{"compound": "W(110) (clean surface)", "system": "reaction [C6H13S]* + Mo(CO)6 → [C6H13S]Mo(CO)5* + CO at a full inhibitor layer of hexanethiol (bound by HexSH → C6H13S* + ½ H2; 6.1 per nm²), less one molecule per cell,, cell footprint 1.48 nm²", "method": "rev-vdW-DF2//r2SCAN+rVV10", "remark": "not checked against measurements; a lower path may exist; from a constrained structure, not a true saddle; the reference layer relaxed to a lower form; the top may be a constrained point on the way into the layer", "ETS relative to the separated reactants [eV]": 3.10}
{"compound": "anatase titanium dioxide", "space_group": "I4_1/amd, tetragonal", "system": "substitutional Fe impurity at the Ti site (FeTi), charge -2, spin 2, about D2d symmetry, nucleus: O with 2 Ti at 1.87 to 1.88 Å and 1 Fe at 2.11 Å, 2.11 Å from the atom with the most spin, mean of 2 alike", "method": "r2SCAN on HSE06 geometries", "remark": "in a test radical the isotropic part was over 25% off the all-electron value", "¹⁷O Fermi contact term [MHz]": -12.3, "¹⁷O dipolar hyperfine coupling T (A∥ = a_iso + 2T) [MHz]": -2.60}
{"compound": "an O vacancy holding one H in amorphous Ga2O3", "system": "mean over sites", "method": "hybrid DFT (HSE06)", "remark": "a learned potential made the glass; not checked against measurements", "minimum barrier for a single hop converting M–H to hydroxyl, q = +1 [eV]": 1.38, "min. hopping barrier (single hop), H moving among metals, charge state +1 [eV]": 1.63}
{"compound": "single Na impurity atom in amorphous BN with sp² bonding", "system": "q = +1 e, averaged over the simulation cells", "method": "DFT (r2SCAN)", "remark": "the glass is a bond-switching model", "Bader charge of Na at the transition state of migration [e]": 0.86, "total spin moment at the transition state (TS) of the hop [Bohr magnetons]": 0, "closest-atom distance from Na in the transition-state configuration for migration [Å]": 2.25, "E_strain of the glass (transition state of migration) [eV]": -1.04}
{"compound": "the 180° domain wall on (21-30) in wurtzite AlP", "system": "an IDB* with a kink every 2½ cells, whose step moves those kinks, at -3% biaxial strain across the polar axis", "method": "HSE06 on r2SCAN+rVV10 geometries", "remark": "not checked against measurements; small changes of the gap are unreliable", "theoretical energy gap (of a single domain, on the supercell's k-mesh) [eV]": 2.54, "theoretical energy gap (with the walls, on the supercell's k-mesh) [eV]": 2.59, "VBM shift relative to a single domain [eV]": -0.03, "conduction band edge relative to a single domain's [eV]": 0.02}
{"compound": "InGaZnO4 (IGZO)", "space_group": "P2/m, monoclinic", "system": "substitutional Nb impurity at the Ga site (NbGa), Ga and Zn ordered in rows, charge +2, atom: Ga with 4 O at 1.85 to 1.90 Å, 3.3 Å from the defect", "method": "r2SCAN ΔSCF", "remark": "such values missed their lab check, which had only other elements", "Ga 2p core-electron binding energy shift (ΔCEBE) relative to the pristine lattice [eV]": 0.90, "initial-state contribution to the Ga 2p core-level shift relative to the perfect crystal [eV]": 0.92, "final-state contribution to the Ga 2p core-level shift relative to the perfect crystal [eV]": -0.02}
{"compound": "[Sb(OH)3](aq) + H2O ⇌ [Sb(OH)4]⁻(aq) + H⁺(aq)", "method": "ωB97M-V/SMD//B3LYP-D4 with no outer waters and a literature proton hydration energy", "remark": "this method missed its lab check; the method's mean absolute error on like measurements is 4.1 log units", "dissociation constant (pKa, 25 °C)": 15.2, "standard-state reaction Gibbs free energy (25 °C) [kJ mol⁻¹]": 86.7}
{"compound": "monoclinic β polymorph of Ga2O3 (C2/m) with Ga-site Ce doping (site fraction 4.17%, dopant density 1.6×10²¹/cm³)", "system": "neutral impurity under periodic boundary conditions, site surrounded by 6 O, site-symmetry group m (Cs), cell held at the undoped r2SCAN lattice, without spin-orbit coupling", "method": "LAK on r2SCAN geometries", "remark": "not checked against measurements; dopant states pin the Fermi level, so the carrier count is an estimate", "host-core-aligned shift of the valence band maximum (VBM) with doping [eV]": -0.028, "valence-band-edge spectral weight after doping [%]": 82, "atom-projected weight of Ce at the valence band edge EV [%]": 0.7, "VBM spin splitting (minority − majority) [eV]": 0.002, "conduction-band shift ΔEc relative to the undoped crystal, aligned at the host cores [eV]": 0.161, "spectral weight retained by the conduction band edge [%]": 89}
{"compound": "elementary step COOH* + * → CO2* + H* on tetragonal MoSi2(112) with Si termination", "method": "rev-vdW-DF2", "remark": "this method missed its lab check", "barrier height from the adsorbed reactant to the transition state [eV]": 0.18}
{"compound": "gas-phase reaction [BCl2(NH2)]2 → 2 BCl2(NH2)", "method": "a collision-limit estimate on r2SCAN-D4//PBE0-D3(BJ)", "remark": "not checked against measurements; at the collision or kT/h limit", "log10 k∞ (s⁻¹), upper bound, 200 °C": 13.0}
{"compound": "CO(ad) on Ru(0001) precovered with the same species at an areal density of 5.9 nm⁻²", "system": "1.02 nm² of surface per periodic cell", "method": "r2SCAN+rVV10//rev-vdW-DF2", "remark": "the same calculation in rev-vdW-DF2 missed its lab check on clean surfaces", "Ead (negative = bound) [eV]": -2.06, "shift in adsorption energy vs. the clean surface (positive if weaker) [eV]": 0.16}
{"compound": "HfGa", "space_group": "Pbcm, orthorhombic", "system": "crystal structure from r²SCAN, lattice constants ordered c < b < a", "method": "LAK", "ballistic conductance per unit area across the (111) plane [×10¹⁵ S/m²]": 0.295}
{"compound": "rock-salt TiN", "space_group": "Fm-3m", "system": "Ta migration by the vacancy mechanism, path: the lowest for long-range travel, on Ti's site, paired with a vacancy of Ti", "method": "DFT-PBEsol", "remark": "a rival form or path lies close; not checked against measurements", "migration barrier at a hydrostatic volumetric strain of -1.5% [eV]": 5.210, "migration barrier at a hydrostatic volumetric strain of +1.5% [eV]": 4.856, "migration energy at +2% biaxial strain in the (001) plane for the most favorable orientation [eV]": 4.274, "minimum hopping barrier among orientations at ε = -1% under uniaxial stress σ ∥ [100] [eV]": 4.924, "minimum hopping barrier among orientations at ε = +1% under uniaxial stress σ ∥ [100] [eV]": 4.877}
{"compound": "gas-phase dissociation HfI(NMe2)3⁻ → HfI(NMe2)2 + NMe2⁻", "method": "ωB97M-V//ωB97X-D3(BJ)", "remark": "not checked against measurements; the ion is at best metastable; a dipole-bound anion wouldn't show in this basis", "0 K dissociation energy [eV]": 3.61}
{"compound": "gas-phase reaction Sn(OiPr)2 → SnH(OiPr) + Me2CO", "method": "r2SCAN-D4//PBE0-D3(BJ)", "remark": "not checked against measurements", "enthalpy of reaction at 298 K [kJ mol⁻¹]": 142.1}
{"compound": "amorphous HfO2", "system": "one Kr atom, at one cell's lowest site, centred 0.72 Å from the nearest atom of the undisturbed glass, closest contact Kr to O 2.62 Å, at rest", "method": "r2SCAN+rVV10", "remark": "a learned potential made the glass; bonds of the glass change", "q_Bader(Kr) [e]": 0.01, "maximum atomic displacement of the glass [Å]": 2.53, "glass deformation energy E_def [eV]": 1.39, "strain energy not recovered on removing the gas [eV]": 0.97}